Computed values

According to r2SCAN molecular dynamics, the recoil ejection of HfF from the surface of reconstruction of clean monoclinic HfO$_2$(001) in which 2 F were then put in place of O at 0.9 per nm² (kick along the outward normal to the group HfF as a whole with ligands that it shared with its neighbours, which has 5 Hf-O and 1 F-Hf bonds to the surface and whose Hf lies 1.20 Å below the highest atom, 1.06 nm² cell at 0 K, one trajectory after a recoil of 18.98 eV) has an ejection angle from the surface normal as the HfFO$_2$ clears the surface of 36 degrees, a lateral center-of-mass kinetic energy of HfFO$_2$ upon detachment from the surface of 0.76 eV, a rovibrational kinetic energy of HfFO$_2$ as it clears the surface of 1.31 eV, an E$_{kin}$ of the slab at the instant the ejected HfFO$_2$ clears the surface of 1.63 eV and a max. displacement in the slab as the HfFO$_2$ group gets clear of 1.13 Å.

At the HSE06 on r2SCAN geometries level, a primary knock-on magnesium atom in cubic MgO in Fm-3m (bonded to 6 O, 184-atom cell at 0 K, kicked along [-1 -0.88 -0.23], 42° from pointing at a bonded neighbour, on a line that passes 0.6 Å from the Mg atom 2.9 Å ahead, one trajectory after a recoil of 74 eV) (remark: not checked against measurements) shows a maximum potential energy along the trajectory relative to the perfect crystal of 47.26 eV.

At the r2SCAN with HSE06 band edges level, a Cu interstitial (Cu$_\text{i}$) in rhombohedral perovskite LaAlO$_3$ (in the growth that favours it most, with chemical potentials relative to the elements of 0 eV for Cu) (remark: a lower state may be missing; not checked against measurements) shows a defect formation energy at the valence band maximum (q = +3) of -0.51 eV, a defect formation energy at the valence band maximum (q = +2) of 0.43 eV, a defect formation energy at the valence band maximum (q = +1) of 2.77 eV, a defect formation energy at the valence band maximum (q = 0) of 7.93 eV and a formation energy ΔE$_f$ with the Fermi level at the center of the bandgap of 5.43 eV.

At the r²SCAN level, vacancy-compensated Ho-doped Hf$_{0.5}$Zr$_{0.5}$O$_2$ in the antipolar Pbca structure, 18.8% Ho on cation sites, 4.69% V_O on O sites (stress-free, one quasi-random Hf13Zr13Ho6O61 cell) (remark: not checked against measurements; the polar phase is strongly distorted; a more distorted form of the stress-free polar phase is lower; the antipolar phase is strongly distorted; a more distorted form of the stress-free antipolar phase is lower) shows a total energy difference with respect to the polar Pca2_1 polymorph of -16.8 meV per formula unit.

According to r2SCAN+rVV10, fluorinated monoclinic ZrO$_2$ (001) slab, 7.5 bridging F per nm², 3.7 O per nm² replaced by 2 F each (1.07 nm² cell) (remark: from a provisional projection) has a mean ICOHP per F–Zr bond, added F with 1 Zr neighbours of -7.06 eV and an ICOBI-derived mean bond order of F–Zr bonds formed by added F having 1 Zr in the first coordination shell of 0.92.

At the GGA-PBEsol level, Zr at the Ir(111)/β-Si$_3$N$_4$(0001) coincidence interface (one solute atom per 1.60 nm², matched at 25:3 surface cells, rotated by 30°, Si3N4 strained by 3.2% and 3.2%) (remark: the same calculation in r2SCAN missed its lab check; an idealized interface, with no sites tried inside the Si3N4; the fracture surfaces are metastable) shows an effect of solute on work of separation, per solute atom, Rice-Wang (positive = cohesion-enhancing, negative = embrittling), Ir-side fracture surface carrying the solute of 1.20 eV.

According to r2SCAN+rVV10, the reaction O-H* + (O)2Ta(NtBu)(NEt2)* → (O)3Ta(NtBu)* + HNEt2 (later ligand exchange; following O-H* + Ta(NtBu)(NEt2)3 → O-Ta(NtBu)(NEt2)2* + HNEt2 and then O-H* + O-Ta(NtBu)(NEt2)2* → (O)2Ta(NtBu)(NEt2)* + HNEt2; the grafted Ta is bonded to two O and one OH of the surface) on hydroxylated α-phase Al$_2$O$_3$(0001) at 15.3 bridging OH per nm² (1.37 nm² cell) (remark: charges from the smooth valence density) has a net charge on the reacting O atom from Bader analysis of the transition state of -1.49 e, a net charge on the reacting H atom from Bader analysis of the transition state of 0.57 e, a net charge on the reacting Ta atom from Bader analysis of the transition state of 2.67 e and a net charge on the reacting N atom from Bader analysis of the transition state of -1.26 e.

According to r²SCAN, the P–As complex (P$_\text{N}$–As$_\text{N}$) in GaN (charge +1, C1 symmetry, local vibrational mode: the highest of 3, in a phonon gap) (remark: its lab check passed, but had no case like this) has a harmonic vibrational wavenumber of 476 1/cm.

At the r²SCAN level, an O atom (bonded to 2 In and 1 Zn; to 3 In and 1 Zn without the defect; 2.61 Å from the defect) at interstitial H (charge +1; as a hydroxyl; nearest metals In at 2.6 Å, In at 2.7 Å, In at 2.8 Å, In at 2.9 Å and In at 3.0 Å) in amorphous InZnO_x (In/Zn = 5/1) (remark: not checked against measurements; a learned potential made the glass; without the cell's charged background, about 0.2 eV higher per unit of positive charge; with the core hole its sign may differ) shows an initial-state O 1s core-level binding energy shift relative to the O average in the defect-free film of 0.39 eV and a change in the atom's initial-state O 1s binding energy on introducing the defect of 0.07 eV.

According to r2SCAN ΔSCF on r2SCAN+rVV10 geometries, an O atom (in C5H7O2; bonded to C, and to 2 Zn of the surface) of reacted acetylacetone (enol) (split into C5H7O2 (on Zn) and H (on O)) on wurtzite ZnO(10-10) fluorinated to 11.9 F/nm² (coverage 0.75 per nm²) (remark: not checked against measurements; the surface is metastable, as it has a lower form; other products may be lower) has an O 1s binding energy shift relative to O bonded to C in gas-phase acetylacetone of 0.89 eV, an initial-state part of the O 1s shift (relative to O bonded to C in gaseous Hacac) of 2.28 eV and a final-state part of the O 1s core-level shift relative to O bonded to C in gas-phase Hacac of -1.39 eV.

According to HSE, the Sc–B complex (Sc$_\text{Al}$–B$_\text{Al}$) in AlN (charge -1, spin 1/2, about C1 symmetry) has a net spin magnetization summed over all Al sites of 0.35 electrons, a net spin magnetization summed over all B sites of 0.03 electrons, a net spin magnetization summed over all N sites of 0.28 electrons and a net spin magnetization summed over all Sc sites of 0.34 electrons.

At the r²SCAN level, an O atom (bonded to 4 Ga; 3.75 Å from the defect) at an O vacancy holding two H (charge +2; as one H on metal and a hydroxyl; the missing O was bonded to 3 Ga; nearest metals Ga at 1.7 Å, Ga at 2.1 Å, Ga at 2.9 Å, Ga at 3.3 Å and Ga at 3.4 Å) in amorphous Ga$_2$O$_3$ (remark: not checked against measurements; a learned potential made the glass; without the cell's charged background, about 0.2 eV higher per unit of positive charge; with the core hole its sign may differ) shows an initial-state O 1s core-level binding energy shift relative to the O average in the defect-free film of 0.10 eV and a change in the atom's initial-state O 1s binding energy on introducing the defect of 0.31 eV.